Computed values

Crystal  Symmetry  Functional  Magnetic moment [Bohr magnetons per atom]
La2AcTaNb2O12  Cc  HSEsol  0.0
La2(SeO3)3  Cc  r2SCAN  0.0
YCu3Ga2  P6/mmm  r2SCAN  0.0
O₉Ta₂Zr₂  P2/m  r2SCAN  0.0
Cd₂CuInS₄  I-4  r²SCAN+rVV10  0.0
FeO₉ReSr₃V  P4mm  r2SCAN  0.0
AlLiN₁₆Si₇W₄  R-3m  r2SCAN  0.0
BaS₅SeSrZr₂  Pmc2₁  r²SCANh  0.0